Calculated properties

We ran PBE on rhombohedral Pb₂SSe (R-3m) and found that its a is 4.322 angstrom, its lattice parameter c is 21.18 angstrom, its density ρ is 7.639 g/cm3 and its mean nearest-neighbour distance is 3.038 angstrom.

We ran PBEsol on Mg4CdZnO6 (P-3m1) (+1% uniaxial strain along [11-20]) and found that its a is 3.040 angstrom, its lattice parameter c is 14.99 angstrom, its density ρ is 5.102 g/cm3, its mean nearest-neighbour distance is 2.125 angstrom, its min. O–1NN distance is 2.094 angstrom and its longest O bond length in the first coordination shell is 2.329 angstrom.